First-principles data

compound, space group, system, method, ionization potential [eV]
Cr2P4O13, "P21/c, no. 14", (11-1) surface plane, r2SCAN+U, 6.74
Cs2Sc4O7, "P-31m, no. 162", (10-10) surface plane, r2SCAN+rVV10, 3.91